Simulation summary

Within HISS, Ir₂PdGa₃(110) surface (No. 123) (4.1 Å film) is found to have a theoretical energy gap of 0.00 eV.
A (101) film of MnFe2Al3 (about 8 Å thick ({310} on the underlying cubic axes), with Cd for the outermost Al) was studied in hybrid DFT (HSE06), where its theoretical energy gap equals 0.00 eV.
Within WC, SrCaPd₂Ag₂ (No. 44) is found to have a theoretical energy gap of 0.00 eV.
The (100) surface of ZrCu2Si2 (I4/mmm) (7.4 Å film) was studied in r2SCAN+SOC, where its theoretical energy gap equals 0.00 eV.
Within HSE03, MgCd₂Zn₂Se₅(112̄0) surface (No. 160) (4.1 Å film) is found to have a theoretical energy gap of 2.99 eV.
Within DFT (PBEsol), La₃RhAg₂In₃(101̄0) surface (No. 189) (6.5 Å film) is found to have a theoretical energy gap of 0.00 eV.
Within HISS, Cs₂Sb(110) surface (No. 62) (8.8 Å film) is found to have a theoretical energy gap of 0.18 eV.
Within SOGGA, HfRuFeGa (No. 216) is found to have a theoretical energy gap of 0.00 eV.
Cd₃Zn₃Te₃SSe₂ (No. 8) was studied in evGW@r2SCAN, where its theoretical energy gap equals 1.55 eV.
The (101) surface of V5Si3 (I4/mcm) (10.4 Å film) was studied in hybrid DFT (HSE06), where its theoretical energy gap equals 0.00 eV. As measured, bulk V5Si3 (I4/mcm) has a band gap of 0 eV (metallic, no gap).
Hf₂WAl₃ (No. 166) was studied in hybrid DFT (HSE06), where its theoretical energy gap equals 0.00 eV.
Within DFT (PBEsol), Cd₂Zn₃S₅(100) surface (No. 5) (13.2 Å film) is found to have a theoretical energy gap of 1.19 eV.
Within HSEsol, MgZn₂SSe₂(112̄0) surface (No. 156) (6.0 Å film) is found to have a theoretical energy gap of 3.25 eV.
The (100) surface of Ta4Ga2N (Pbam) (10.8 Å film) was studied in rev-vdW-DF2, where its theoretical energy gap equals 0.00 eV.
Within DFT (LDA), the (010) surface of Cs2CdAsH (P21/m) (4.5 Å film) is found to have a theoretical energy gap of 1.24 eV.
A thin film exposing the (001) face of BaNiGe (about 8 Å thick (on the ordered crystal's own axes), with Si for the outermost Ge) was studied in hybrid DFT (HSE06), where its theoretical energy gap equals 0.00 eV.